Calculated properties

Compound; Space group; Method; Remark; Result
Al4GaCo2Zr; I4/mmm, No. 139; DFT-r2SCAN; -; bulk modulus 133 GPa
Zn4Pd4Ti3; Immm, No. 71; DFT-r2SCAN; -; "mean Bader charge (Ti) 1.42 e; mean Bader charge (Pd) -1.03 e; mean Bader charge (Zn) -0.03 e"
InK3Si2O7; P63/mmc, No. 194; DFT-r2SCAN; -; "electrons per atom (filled shells, K 3p) 6.0; band centre from the valence band top (filled shells, K 3p) -11.78 eV; electrons per atom (filled shells, In 5s) 0.5; band centre from the valence band top (filled shells, In 5s) -6.06 eV; electrons per atom (filled shells, In 5p) 0.8; band centre from the valence band top (filled shells, In 5p) -4.02 eV"
ordered LaNi2Sb1.5P0.5; P-4m2, No. 115; DFT-HSE06; -; computed band gap 0.00 eV
AlGaCoFe; Pmmm, No. 47; DFT-r2SCAN; -; "Curie temperature 588 K; mean field temperature 749 K; Curie Weiss temperature -814 K; magnon bandwidth 580 meV"
Pd4YLaGe2; P-6m2, No. 187; DFT-r2SCAN; -; resistivity times mean free path along worst axis 19.8 ×10⁻¹⁶ Ω m²
ordered YMg0.5Zn1.5; P-3m1, No. 164; DFT-r2SCAN; -; "reflectance (450 nm) 53 %; reflectance (550 nm) 52 %; reflectance (633 nm) 53 %; reflectance (650 nm) 52 %"
Ca3Au2As; P-3m1; DFT-r2SCAN; -; bulk modulus 51 GPa
Al2InLa3; P-3m1, No. 164; DFT-r2SCAN; -; "colour CIELAB (L*) 81; colour CIELAB (a*) -2; colour CIELAB (b*) -5; colour CIELAB (C*) 6"
LaAu7Zn5; Imm2; DFT-r2SCAN; -; "interband ε2 (3 eV) 7.8; interband ε2 (5 eV) 5.8"
NiPdZn2; P4/mmm; DFT-r2SCAN; metallic, and in good metals electrons carry most of the heat; "bulk over shear modulus 2.80; longitudinal sound speed 5.03 km/s; transverse sound speed 2.48 km/s; mean sound speed 2.78 km/s; Debye temperature 354 K; minimum lattice thermal conductivity 1.0 W/(m K)"
PaPb2Cs3O6; P-3m1, No. 164; DFT-r2SCAN; -; "field gradient Vzz (Pb) -33.7 ×10²¹ V/m²; field gradient's asymmetry (Pb) 0.00; field gradient Vzz (Pa) 3.64 ×10²¹ V/m²; field gradient's asymmetry (Pa) 0.00; field gradient Vzz (O) 5.70 ×10²¹ V/m²; field gradient's asymmetry (O) 0.05"
AlAu2Mg6; Immm, No. 71; DFT-r2SCAN; -; "states at the Fermi level per eV per atom of its element (Au 5d) 0.035; states at the Fermi level per eV per atom of its element (Al 3p) 0.44"
C6H6BrCdNO3; P-1, No. 2; r2SCAN+rVV10; -; "electron density of states mass 5.8 m_e; effective density of conduction states at 300 K 3.5e+20 per cm³; distance to the next conduction band 0.24 eV; hole mass 5.3 m_e; hole density of states mass 7.2 m_e; effective density of valence states at 300 K 4.8e+20 per cm³"
Na2AcTcN4; Pmn21; DFT-HSE06; -; computed band gap 3.02 eV
KCmMo2O8; I-4, No. 82; DFT-r2SCAN; -; "nearest neighbours (Mo–O) 1.77 Å; nearest neighbours (Cm–O) 2.47 Å; nearest neighbours (K–O) 2.64 Å"
TaCs2Br2Cl4; I4/mmm, No. 139; r2SCAN+rVV10; -; "field gradient Vzz (Cs) 2.12 ×10²¹ V/m²; field gradient's asymmetry (Cs) 0.78; quadrupole coupling size (Cs) 0.176 MHz; highest NQR line (Cs) 0.035 MHz; field gradient Vzz (Ta) 21.6 ×10²¹ V/m²; field gradient's asymmetry (Ta) 0.67"
Zn6La5Ca; Cmmm, No. 65; DFT-r2SCAN; -; "mean Bader charge (Ca) 1.29 e; mean Bader charge (La) 1.13 e; mean Bader charge (Zn) -1.15 e"
W3CrB2; Fmm2; DFT-r2SCAN; -; "field gradient Vzz (Cr) 1.91 ×10²¹ V/m²; field gradient's asymmetry (Cr) 0.77; quadrupole coupling size (Cr) 6.91 MHz; highest NQR line (Cr) 3.78 MHz; field gradient Vzz (B) 1.21 ×10²¹ V/m²; field gradient's asymmetry (B) 0.25"
InTl2LiCl6; Fm-3m, No. 225; r2SCAN+rVV10; -; "nearest neighbours (Li–Cl) 2.49 Å; nearest neighbours (In–Cl) 2.50 Å; nearest neighbours (Tl–Cl) 3.53 Å"
Bi2FeSc6; P-62m, No. 189; DFT-r2SCAN; -; "mean Bader basin volume (Sc) 14.4 Å³; mean Bader basin volume (Fe) 38.2 Å³; mean Bader basin volume (Bi) 41.4 Å³"
Ca2SeI2; R-3m, No. 166; r2SCAN+rVV10; -; volume 33.8 Å³/atom
C5H8N2; P21/c, No. 14; r2SCAN+rVV10 shifted to the HSE06 gap; -; "refractive index at 589 nm (nearly perpendicular to the bc plane) 1.55; refractive index at 589 nm (along b) 1.73; refractive index at 589 nm (at 6° from c) 1.76"
C8H7NS; P21, No. 4; r2SCAN+rVV10; -; distance to the next valence band 0.00 eV